| Compound | Symmetry | Case | Functional | Remark | γ_surf [J m-2] |
|---|---|---|---|---|---|
| post-perovskite MgGeO3 (130) surface | - | - | r2SCAN | - | 1.2 |
| AuSi (211) surface | Pnma | - | r2SCAN+rVV10 | perhaps lowered by a distortion | 0.9 |
| ZrAu3 (011) surface | Pmmn | - | r2SCAN+rVV10 | - | 1.6 |
| Fe2Co4GaSi | R-3m | (0001) surface | r2SCAN | - | 2.6 |
| CaGa2P2 (20-21) surface | P63/mmc | - | r2SCAN+rVV10 | may be polar | 1.1 |
| chalcopyrite BeSnAs2 (112) surface | - | - | r2SCAN+rVV10 | may be polar | 1.0 |
| Rh2Si (112) surface | Pnma | - | r2SCAN | - | 2.1 |
| AgZnGaSe3 (001) surface | I-42d | - | r2SCAN+rVV10 | - | 0.6 |
| La5RuTe4 (110) surface | I4/m | - | r2SCAN | - | 0.5 |
| ordered InAs0.5P0.5 (100) surface | P-4m2 | - | r2SCAN | - | 0.6 |
| Sc4TiCo5 | P4/mmm | (111) surface | r2SCAN | - | 2.0 |
| HfVSi (001) surface | P4/nmm | - | r2SCAN | - | 2.5 |
| Ti5Si3B | P63/mcm | (11-20) surface | r2SCAN | - | 2.2 |
| Hf2CoAl3 (21-30) surface | P63/mmc | - | r2SCAN | - | 2.1 |
| CuAu-ordered GaAs0.5P0.5 (100) surface | - | - | r2SCAN | - | 0.8 |
| Cr2B3 | Cmcm | (131) surface, no spin | r2SCAN | - | 2.0 |
| orthorhombic AgInS2 (110) surface | - | - | r2SCAN | may be polar | 0.5 |
| Pd2Te3 | R-3m | (0001) surface | r2SCAN | - | 0.2 |
| Hf5Si3 | P63/mcm | (10-12) surface | r2SCAN+rVV10 | - | 2.3 |
| Ta2Au (221) surface | P42/mnm | - | r2SCAN | - | 2.4 |
| ordered CdTe0.75S0.25 (100) surface | Pmm2 | - | r2SCAN+rVV10 | - | 0.4 |
| Ba2YInSe5 (010) surface | Cmc21 | - | r2SCAN+rVV10 | - | 0.5 |
| Tl2ThTe3 (10-1) surface | C2/m | - | r2SCAN+rVV10 | - | 0.4 |
| HfGeTe (001) surface | P4/nmm | - | r2SCAN | - | 0.1 |